CsPbO6I (space group P312, No. 149), at 10 GPa
functional: r2SCAN meta-GGA
lowest zone-center optical phonon frequency (negative if imaginary): 52.29 1/cm
one-third of the trace of the high-frequency dielectric tensor: 3.455
mean long-wavelength refractive index: 1.859

AlSn3Cu2 (space group Fmm2, No. 42), under uniaxial strain of -3.6% in the [010] direction
functional: DFT (PBEsol)
lowest zone-center optical phonon frequency (negative if imaginary): 72.31 1/cm